Calculated properties

Crystal, Symmetry, Case, Theory, Remark, Result
Nb5Co, Cmmm, -, DFT-LDA, -, DOS within ~0.2 eV of E_F 0.923 states/eV per atom
Ba4HfO6, R-3c, "substitutional lanthanum impurity at the barium site (6-fold site), substitution level 1/16", DD-RSH-CAM, "doubtful: the cells may be in different spin or electronic states, so their differences needn't come from the stated change", computed largest gap near E_F 4.809 eV